Simulation summary

According to PBEsol, Fe$_2$Mn$_3$Pt$_2$Ni (Pmm2, orthorhombic) (-1.5% biaxial strain in the (001) plane) has a total magnetic moment per atom of 1.62 Bohr magnetons per atom.
According to PBEsol, Nb2MoIr3Co6 (Pmmm) (+2.4% biaxial strain in the (001) plane) has a unit-cell edge length a of 3.776 Å, a cell parameter along the b axis of 3.783 Å, a lattice constant c of 10.82 Å, a ρ of 13.02 g/cm³, a mean nearest-neighbour distance of 2.578 Å and a smallest first-neighbour distance of niobium of 2.529 Å.
According to GLLB-SC, WAlO$_4$ (C2/m, monoclinic) (remark: doubtful) has a m$_e$* of 4.25 mₑ.
According to HISS, PtTi (C2/m) (remark: doubtful: it includes the strain energy of another functional's geometry) has an energy difference ΔE with respect to the P213 phase of -42.07 meV/atom.
At the LDA level, silicon carbide (SiC) (P3m1, trigonal) (-2% biaxial strain in the (11-20) plane) shows a m$_e$* of 0.35 mₑ. Measurements on unstrained SiC (phase not stated) find an electron mass of 0.6 m_e.
At the MACE-MPA-0 (machine-learned potential) level, Pt$_5$Ni$_7$ (Pmmm, orthorhombic) (remark: without LO-TO splitting) shows a maximum zone-center phonon frequency (no LO-TO splitting) of 243 1/cm.
According to HSE06, Ta2ZnC (R-3m) has a Debye temperature from elastic constants of 384.3 K.
According to mBJ, C$_2$H$_6$Cd (P2$_1$/c, monoclinic) has a calculated VBM–CBM gap of 5.06 eV.
According to HISS, Sr$_2$ZrPd$_3$Sb$_4$ (P$\bar{4}$m2, tetragonal) has a volume of 24.4 A^3/atom.
At the r2SCAN level, HfTaNb$_2$Ni$_4$Si$_8$ (I4mm, tetragonal) (spins ferromagnetic) (remark: doubtful: it includes the strain energy of another functional's geometry) shows an E$_{form}$ of -0.57 eV/atom.
According to HSE06, In4AlNSb4 (R3m) (remark: doubtful: it includes the strain energy of another functional's geometry) has an E$_{form}$ of -0.03 eV/atom.
At the MACE-MPA-0 (machine-learned potential) level, CdPb$_4$Se$_5$ (I4/mmm, tetragonal) (+2% biaxial strain in the (110) plane) shows a volume of 30.1 A^3/atom.
According to AM05, Zr$_4$HfCrN$_6$ (C2/m, monoclinic) has a total magnetic moment per atom of 0.12 Bohr magnetons per atom.
At the r2SCAN+rVV10 level, C$_5$FeO$_5$ (C2/c, monoclinic) (+2.4% biaxial strain in the (100) plane) shows a m$_e$* of 3.97 mₑ.
According to PBEsol, AuInS2 (P42/m) (remark: doubtful: it relaxed to a cell whose proportions differ from the given one's by over 8%) has a frequency of the lowest Γ-point optical mode (negative values denote imaginary frequencies) of 42.32 1/cm, a ⟨ε$_∞$⟩ of 5.042, a long-wavelength refractive index n$_∞$ averaged over polarisation directions of 2.245 and a n$_e$ − n$_o$ of 0.160.
At the GW (G0W0 from HSE06) level, HgPbF6 (R-3) (on the lattice of HgRhF6) shows a calculated VBM–CBM gap of 4.56 eV.